Q: What does r2SCAN give for an In atom (bonded to 6 O; 3.34 Å from the defect) at an O vacancy (charge 0; the missing O was bonded to 2 Ga and 1 Zn; nearest metals Zn at 1.5 Å, Ga at 1.5 Å, Ga at 2.6 Å, In at 3.3 Å and In at 3.8 Å) in amorphous InGaZnO4 with a low mass density of 5.24 g cm⁻³ (remark: not checked against measurements; a learned potential made the glass; includes a lasting rearrangement of the glass; with the core hole its sign may differ)?
A: The ΔEB(In 1s, initial state) with respect to the pristine-film In average is -0.37 eV and the In 1s binding energy shift in the initial-state approximation, relative to the same atom without the defect is 0.03 eV.